First-principles data

## triclinic Sc$_{4}$AlIn$_{3}$O$_{12}$ (space group No. 2)
PBEsol results
remark: doubtful: the cell and its end members may not have kept one structure
excess enthalpy over a mechanical mixture of Pnma ScAlO$_{3}$ and Pnma ScInO$_{3}$: 17.37 meV per atom

## triclinic Sc$_{4}$Al$_{3}$InO$_{12}$ (space group No. 2)
HSE06 results
remark: doubtful: the cell and its end members may not have kept one structure
excess enthalpy over a mechanical mixture of Pnma ScAlO$_{3}$ and Pnma ScInO$_{3}$: 30.14 meV per atom